DFT results

Compound & System & Functional & Remark & Result \\
\hline
(2×1)-reconstructed Si(100) surface with each dimer atom capped by a single H & band of the C-C stretch of CH3 bonded to C (mixed with the rock of CH3 bonded to N; rock of CH3 bonded to C; one mode per cell) at the reacting site after the step Si-H* + Hf(NEtMe)4 → Si-NEtMe* + HfH(NEtMe)3, 1.2 nm² cell & DFT-PBEsol & not checked against measurements; the product may have lower forms & infrared intensity (per cell, field normal to the surface) 9.8 km/mol \\
(101) facet of SiO2 (α-cristobalite) terminated by NH2 at an areal density of 4.9 nm⁻² & band of the antisymmetric Si-C stretch of CH3 bonded to Si (mixed with the rock of CH3 bonded to Si; symmetric Si-N stretch of NH bonded to two Si; the higher in wavenumber of 2 such; one mode per cell) at the reacting site after the step N-H* + SiMe3(NMe2) → N-SiMe3* + HNMe2, 1.6 nm² cell & DFT-PBEsol & not checked against measurements; one of several forms of this termination; the product may have lower forms; rough, from few k-points & infrared intensity (per cell, summed over both in-plane directions) 25 km/mol \\